Calculated properties

According to DFT (PBEsol), a two-dimensional (2D) nanosheet of HfSTe has a work function of 4.91 eV.
At the hybrid DFT (HSE06) level, a (100) film of Sc2Se (about 7 Å thick, with Ag for the outermost Sc) (remark: doubtful: this k-mesh is coarse for a metal) shows a work function of 3.93 eV.
According to DFT (r2SCAN), a (1 1 0) slab of orthorhombic Sc3PdO (No. 63) (film thickness 6.4 Å) has a work function of 2.82 eV.
According to optPBE-vdW, a (10-10) slab of hexagonal TiCu2Al (No. 194) (film thickness 3.5 Å) has a work function of 4.06 eV.
According to vdW-DF-C09, a (1 0 0) slab of monoclinic Zr5TiC6 (No. 12) (film thickness 20.8 Å) (remark: doubtful) has a work function of 3.92 eV.
According to r2SCAN+SOC, the (100) surface of V8Mo (I4/mmm) (8.9 Å film) has a work function of 3.74 eV.
According to WC, a (0001) slab of t-tellurium (film thickness 15.9 Å) has a work function of 4.50 eV. Measurements on Te (P3121) find a work function of 4.8 eV (approximate value).
According to rVV10, a two-dimensional (2D) nanosheet of rhombohedral Nb3VTe8 (No. 166) (2-layer slab) (remark: not the ground state) has a work function of 4.78 eV.